Calculated properties

inward migration of H at the ScSi(010) surface with Sc termination, axes c < a < b, the most weakly bound atom of an adsorbed layer of 10.3 H atoms/nm² (6 per cell), with the others left on the surface, from its most stable site up to 2.15 Å deep to that 2.15 to 4.3 Å deep / rev-vdW-DF2 (remark: not checked against measurements; not the effective barrier, as the route passes a lower minimum that would trap the atom) / transition-state energy relative to the initial state, excluding zero-point energy 0.18 eV
inward diffusion of S at the stepped Rh(211) surface, 1.4 S atoms/nm², from its most stable site up to 2.15 Å deep to that 2.15 to 4.3 Å deep / r²SCAN+rVV10 on rescaled rev-vdW-DF2 geometries (remark: not checked against measurements; the slab may have a lower magnetic state; a host atom moved far off its site; the saddle leads to a state with a displaced host atom; not the effective barrier, as the route passes a lower minimum that would trap the atom) / transition-state energy relative to the initial state, excluding zero-point energy 2.40 eV
outward S diffusion at the mixed Si/Ti-terminated (131) surface of C54-TiSi2, axes a < b < c, 1.4 S atoms/nm², from its most stable site 2.15 to 4.3 Å deep to that on the surface / BEEF-vdW on rescaled rev-vdW-DF2 geometries (remark: not checked against measurements; a host atom moved far off its site; metastable, as a structure with a displaced host atom lies over 1 eV lower; a lower minimum on the inner side makes the barrier from there higher; the saddle leads to a state with a displaced host atom; not the effective barrier, as the route passes a lower minimum that would trap the atom) / transition-state energy relative to the initial state, excluding zero-point energy 0.23 eV